DFT results

## interfacial Co in the Mo(110)/N-TaN(0001) coincidence interface (N-terminated TaN, WC structure type), 1.05 nm² of interface per solute atom, surface cell ratio 15:14, relative rotation 0.4°, residual TaN strain 1.4% / -0.7%
r2SCAN results
remark: this method missed its lab check; an idealized interface, with no sites tried inside the TaN; the fracture surfaces are metastable
solute-induced change in the work of separation per solute atom in the Rice-Wang model, solute on the Mo side after fracture (negative = embrittling): -0.60 eV
change in ideal work of separation per area, solute remaining on the Mo surface: -0.09 J m⁻²

## Ge at the coincidence interface of Mo(110) with bcc Ta(110), one solute atom per 0.63 nm², matched at 9:8 surface cells, rotated by 19.5°, Ta strained by 1.1% and 1.1%
PBEsol results
remark: the same calculation in r2SCAN missed its lab check; an idealized interface, with no sites tried inside the Ta; an atom of the conductor has entered the other material
solute-induced change in the work of separation per solute atom in the Rice-Wang model, solute on the Ta side after fracture (negative = embrittling): -1.22 eV

## substitutional W at an Al site of the coincidence interface joining Al-terminated θ-phase CuAl₂(001) to Ta-terminated WC-structured TaN(0001), 1.08 nm² of interface per solute atom, surface cell ratio 3:15, relative rotation 15°, residual TaN strain 0.1% / -3.7%
RPBE results
remark: the same calculation in r2SCAN missed its lab check; an idealized interface, with no sites tried inside the TaN; a lower, rearranged form isn't counted; the conductor would break within itself first; the fracture surfaces are metastable
Rice-Wang change in work of separation per solute atom, solute on the CuAl₂ fracture surface (negative if embrittling): -0.71 eV

## Sb substituting for Si at the metastable form of the coincidence interface of Si-terminated NiSi2(111) with N-terminated TiN(111), one solute atom per 0.88 nm², matched at 7:12 surface cells, rotated by 10.9°, TiN strained by -2.8% and -2.8%
r2SCAN results
remark: this method missed its lab check; an idealized interface, with no sites tried inside the TiN; the clean interface may be only metastable; the fracture surfaces are metastable; the conductor would break within itself first
Rice-Wang change in work of separation per solute atom, solute on the NiSi₂ fracture surface (negative if embrittling): -2.01 eV
areal change in work of separation caused by the solute (negative if embrittling), solute on the NiSi₂ fracture surface: -0.37 J m⁻²

## interfacial Ta at coincident Rh(111)/w-AlN(0001̄) (N-terminated), 0.75 nm² of interface per solute atom, surface cell ratio 4:3, relative rotation 30°, residual AlN strain -0.1% / -0.1%
PBEsol results
remark: the same calculation in r2SCAN missed its lab check; an idealized interface, with no sites tried inside the AlN; includes a transfer of charge that parted faces wouldn't have
Rice-Wang change in work of separation per solute atom, solute on the AlN fracture surface (negative if embrittling): -1.72 eV

## Sn substituting for W at the (114)[1-10] symmetric tilt grain boundary in C11b WSi2, one solute atom per 0.82 nm²
RPBE results
remark: not checked against measurements
free-surface minus interface segregation energy per solute atom (Rice-Wang, negative = embrittling), with the most stable site on either fracture surface: -3.46 eV

## interfacial S in the Ir(111)/N-TaN(0001) coincidence interface (N-terminated TaN, WC structure type), 1.02 nm² of interface per solute atom, surface cell ratio 16:13, relative rotation 13.9°, residual TaN strain 2.7% / 2.7%
PBEsol results
remark: the same calculation in r2SCAN missed its lab check; an idealized interface, with no sites tried inside the TaN; the fracture surfaces are metastable
Rice-Wang change in work of separation per solute atom, solute on the TaN fracture surface (negative if embrittling): -1.10 eV

## Cl-for-Si substitution at the CSL interface of tetragonal MoSi₂(110) and WC-type TaN(0001) (N-terminated), 0.71 nm² of interface per solute atom, surface cell ratio 4:9, relative rotation 0.1°, residual TaN strain 2.8% / 2.5%
PBEsol results
remark: the same calculation in r2SCAN missed its lab check; an idealized interface, with no sites tried inside the TaN; the fracture surfaces are metastable
Rice-Wang change in work of separation per solute atom, solute on the MoSi₂ fracture surface (negative if embrittling): -4.34 eV

## Co on the Al site at the coincidence interface between RuAl(110) and Si-terminated 3C-SiC(111), 1.64 nm² of interface per solute atom, surface cell ratio 13:20, relative rotation 16.1°, residual SiC strain 0.8% / -1.3%
RPBE results
remark: the same calculation in r2SCAN missed its lab check; an idealized interface, with no sites tried inside the SiC
Rice-Wang change in work of separation per solute atom, solute on the RuAl fracture surface (negative if embrittling): 0.71 eV

## Sn at the Σ7 (321)[-111] symmetric tilt grain boundary in fcc Rh, one solute atom per 0.81 nm²
r2SCAN results
remark: only its sign was checked against measurements; the host has moments that may be an artifact
free-surface minus interface segregation energy per solute atom (Rice-Wang, negative = embrittling), with the most stable site on either fracture surface: -1.56 eV
change in work of separation per unit area (solute at its most stable site on either fracture surface): -0.31 J m⁻²

## Pd at the Σ5 (001) twist GB in bcc Mo, one solute per 0.99 nm² of boundary area
RPBE results
remark: only its sign in r2SCAN was checked against measurements
Rice-Wang change in cleavage work per impurity atom (negative when embrittling), impurity left in place on cleavage: -0.96 eV

## Ti substituting for Al at the Σ5 (210)[001] symmetric tilt grain boundary in NiAl with the CsCl structure, one solute per 0.73 nm² of boundary area
r2SCAN results
remark: not checked against measurements; the host has moments that may be an artifact
Rice-Wang change in cleavage work per impurity atom (negative when embrittling), impurity left in place on cleavage: 0.67 eV
ΔW_sep per unit area, no solute redistribution after cleavage: 0.15 J m⁻²
FS segregation energy of the solute from a substitutional site in bulk NiAl, solute remaining at the site exposed by cleavage (negative = bound): 0.00 eV

## Cu substituting for Si at the coincidence interface of tetragonal MoSi2(110) with bcc Ta(110), one solute atom per 1.06 nm², matched at 3:7 surface cells, rotated by 24.7°, Ta strained by 1.4% and -3.1%
r2SCAN results
remark: this method missed its lab check; an idealized interface, with no sites tried inside the Ta; the conductor would break within itself first
Rice-Wang change in work of separation per solute atom, solute on the MoSi₂ fracture surface (negative if embrittling): -0.69 eV
areal change in work of separation caused by the solute (negative if embrittling), solute on the MoSi₂ fracture surface: -0.10 J m⁻²

## silver at the coincidence-lattice interface of molybdenum (110) with the nitrogen-terminated (111) face of TiN, 0.98 nm² of interface per solute atom, surface cell ratio 14:13, relative rotation 0.8°, residual TiN strain 0.2% / -2.7%
RPBE results
remark: the same calculation in r2SCAN missed its lab check; an idealized interface, with no sites tried inside the TiN; the fracture surfaces are metastable
solute-induced change in the work of separation per solute atom in the Rice-Wang model, solute on the Mo side after fracture (negative = embrittling): -1.88 eV

## As solute atom at a CSL interface of Cu(111) and Ru(0001), one impurity atom per 0.72 nm², near-coincidence match of 13:12 surface cells, in-plane rotation 16.1°, misfit accommodated by straining the ruthenium -2.7% and -2.7%
r2SCAN results
remark: this method missed its lab check; an idealized interface, with no sites tried inside the Ru; the conductor would break within itself first
solute-induced change in the work of separation per solute atom in the Rice-Wang model, solute on the Ru side after fracture (negative = embrittling): -1.67 eV
change in ideal work of separation per area, solute remaining on the Ru surface: -0.37 J m⁻²

## interfacial P at coincident Cu(111)/w-AlN(0001̄) (N-terminated), 0.72 nm² of interface per solute atom, surface cell ratio 13:9, relative rotation 13.9°, residual AlN strain -2.2% / -2.2%
PBEsol results
remark: the same calculation in r2SCAN missed its lab check; an idealized interface, with no sites tried inside the AlN; the cell's two interfaces act on each other across the thin layer; the fracture surfaces are metastable; the conductor would break within itself first; includes a transfer of charge that parted faces wouldn't have
Rice-Wang change in work of separation per solute atom, solute on the AlN fracture surface (negative if embrittling): -3.93 eV

## MnP-type NiSi with Zn substituted on Si sites at the (011) twin boundary, one solute per 0.66 nm² of boundary area
r2SCAN results
remark: not checked against measurements
free-surface minus interface segregation energy per solute atom (Rice-Wang, negative = embrittling), with the most stable site on either fracture surface: -0.43 eV
change in work of separation per unit area (solute at its most stable site on either fracture surface): -0.10 J m⁻²
surface segregation energy from a substitutional site in bulk NiSi, solute at its most stable site on either fracture surface (negative if bound): -0.34 eV

## Ru_Ni at the NiAl(110)/α-quartz SiO₂(0001) coincidence interface with O-terminated SiO₂, 1.74 nm² of interface per solute atom, surface cell ratio 15:8, relative rotation 30°, residual SiO₂ strain 2.9% / 0.8%
PBEsol results
remark: the same calculation in r2SCAN missed its lab check; an idealized interface, with no sites tried inside the SiO2; the partner has distorted; the fracture surfaces are metastable; the conductor would break within itself first; the bare oxygen-rich face may have a lower form
Rice-Wang change in work of separation per solute atom, solute on the NiAl fracture surface (negative if embrittling): -0.15 eV

## Mn_Ni at the NiAl(110)//Ru(0001) CSL interface, one impurity atom per 0.93 nm², near-coincidence match of 8:15 surface cells, in-plane rotation 30°, misfit accommodated by straining the ruthenium -0.2% and -2.2%
RPBE results
remark: the same calculation in r2SCAN missed its lab check; an idealized interface, with no sites tried inside the Ru; the conductor would break within itself first
solute-induced change in the work of separation per solute atom in the Rice-Wang model, solute on the Ru side after fracture (negative = embrittling): 0.90 eV

## Co substituting for Al at the coincidence interface of Al-terminated θ-CuAl2(001) with Ti(0001), one impurity atom per 1.08 nm², near-coincidence match of 3:15 surface cells, in-plane rotation 15°, misfit accommodated by straining the titanium 0.1% and -3.6%
r2SCAN results
remark: this method missed its lab check; an idealized interface, with no sites tried inside the Ti; the partner has distorted; may depend strongly on the coverage; the host has moments that may be an artifact; the interface was relaxed in a higher electronic state; the conductor would break within itself first; the fracture surfaces are metastable
solute-induced change in the work of separation per solute atom in the Rice-Wang model, solute on the Ti side after fracture (negative = embrittling): 1.01 eV
change in ideal work of separation per area, solute remaining on the Ti surface: 0.15 J m⁻²

## fcc Cu Σ3(111)[11̄0] symmetrical tilt grain boundary with Na solute, one solute per 0.66 nm² of boundary area
RPBE results
remark: only its sign in r2SCAN was checked against measurements
free-surface minus interface segregation energy per solute atom (Rice-Wang, negative = embrittling), with the most stable site on either fracture surface: -2.14 eV

## C substituted at Si sites of the B20 CoSi(001)/WC-type TaN(0001) coincidence interface, Ta-terminated on the TaN side, 1.54 nm² of interface per solute atom, surface cell ratio 8:21, relative rotation 0°, residual TaN strain -0.5% / -1.5%
PBEsol results
remark: the same calculation in r2SCAN missed its lab check; an idealized interface, with no sites tried inside the TaN; the interface was relaxed in a higher electronic state; the conductor would break within itself first
Rice-Wang change in work of separation per solute atom, solute on the CoSi fracture surface (negative if embrittling): 0.99 eV

## Mn substituting for Si at the coincidence interface of tetragonal MoSi2(110) with Si-terminated 3C-SiC(111), one solute atom per 0.71 nm², matched at 4:9 surface cells, rotated by 0.1°, SiC strained by -2% and -2.3%
RPBE results
remark: the same calculation in r2SCAN missed its lab check; an idealized interface, with no sites tried inside the SiC; includes a transfer of charge that parted faces wouldn't have
Rice-Wang change in work of separation per solute atom, solute on the SiC fracture surface (negative if embrittling): 0.49 eV

## Ge at the coincidence interface of Ru(0001) with Si-terminated 3C-SiC(111), one solute atom per 0.76 nm², matched at 4:3 surface cells, rotated by 30°, SiC strained by 1.4% and 1.4%
PBEsol results
remark: the same calculation in r2SCAN missed its lab check; an idealized interface, with no sites tried inside the SiC; includes a transfer of charge that parted faces wouldn't have
Rice-Wang change in work of separation per solute atom, solute on the SiC fracture surface (negative if embrittling): -1.15 eV

## Ta at the coincidence interface of Mo(110) with Si-terminated 3C-SiC(111), one solute atom per 0.84 nm², matched at 6:5 surface cells, rotated by 19.5°, SiC strained by 2.3% and 0.2%
PBEsol results
remark: the same calculation in r2SCAN missed its lab check; an idealized interface, with no sites tried inside the SiC; includes a transfer of charge that parted faces wouldn't have
Rice-Wang change in work of separation per solute atom, solute on the SiC fracture surface (negative if embrittling): 1.94 eV

## Mn substituting for Si at the coincidence interface of C54 TiSi2(001) with Ru(0001), one solute atom per 0.79 nm², matched at 1:3 surface cells, rotated by 29.9°, Ru strained by 2% and 1.4%, with a the shortest axis and c the longest
r2SCAN results
remark: this method missed its lab check; an idealized interface, with no sites tried inside the Ru; the conductor would break within itself first
Rice-Wang change in work of separation per solute atom, solute on the TiSi₂ fracture surface (negative if embrittling): -0.92 eV
areal change in work of separation caused by the solute (negative if embrittling), solute on the TiSi₂ fracture surface: -0.19 J m⁻²

## interfacial B at coincident Ru(0001)/w-AlN(0001̄) (N-terminated), 0.76 nm² of interface per solute atom, surface cell ratio 4:3, relative rotation 30°, residual AlN strain 0.5% / 0.5%
RPBE results
remark: the same calculation in r2SCAN missed its lab check; an idealized interface, with no sites tried inside the AlN
solute-induced change in the work of separation per solute atom in the Rice-Wang model, solute on the Ru side after fracture (negative = embrittling): -0.27 eV

## Ti-site Mg at the (113) twin boundary in the C54 phase of TiSi₂, solute coverage of one atom per 0.72 nm², a < b < c setting
RPBE results
remark: not checked against measurements; the fracture surfaces are metastable
free-surface minus interface segregation energy per solute atom (Rice-Wang, negative = embrittling), with the most stable site on either fracture surface: -1.30 eV

## Sn at the coincidence boundary between W (001) and TiN (001), 0.80 nm² of interface per solute atom, surface cell ratio 8:9, relative rotation 45°, residual TiN strain -0.2% / -0.2%
r2SCAN results
remark: this method missed its lab check; an idealized interface, with no sites tried inside the TiN
solute-induced change in the work of separation per solute atom in the Rice-Wang model, solute on the W side after fracture (negative = embrittling): -2.46 eV
change in ideal work of separation per area, solute remaining on the W surface: -0.49 J m⁻²

## P at the coincidence interface between Ir(111) and bilayer graphene, solute coverage of one atom per 0.83 nm², surface unit cells matched 13:16, relative rotation 13.9°, -0.5% and -0.5% strain on graphene
r²SCAN+rVV10 results
remark: the same calculation in r2SCAN missed its lab check; an idealized interface, with no sites tried inside the graphene
W_sep(with solute) − W_sep(clean) per solute atom (Rice-Wang, solute on the graphene fracture surface): 4.46 eV
change in the ideal work of separation per unit area, solute on the graphene side of the fracture: 0.86 J m⁻²

## Ag at the Rh/α-Al₂O₃ coincidence phase boundary, (111) plane of Rh against the Al-terminated (0001) plane of α-Al₂O₃, 0.75 nm² of interface per solute atom, surface cell ratio 3:1, relative rotation 30°, residual Al₂O₃ strain -2.2% / -2.2%
PBEsol results
remark: the same calculation in r2SCAN missed its lab check; an idealized interface, with no sites tried inside the Al2O3; the cell's two interfaces act on each other across the thin layer
solute-induced change in the work of separation per solute atom in the Rice-Wang model, solute on the Rh side after fracture (negative = embrittling): -0.67 eV

## zinc segregated at the Cu(111)∥C-terminated 3C-SiC(1̄1̄1̄) coincidence interface, 0.72 nm² of interface per solute atom, surface cell ratio 13:9, relative rotation 13.9°, residual SiC strain -1.4% / -1.4%
r2SCAN results
remark: this method missed its lab check; an idealized interface, with no sites tried inside the SiC; includes a transfer of charge that parted faces wouldn't have
Rice-Wang change in work of separation per solute atom, solute on the SiC fracture surface (negative if embrittling): -0.37 eV
areal change in work of separation caused by the solute (negative if embrittling), solute on the SiC fracture surface: -0.08 J m⁻²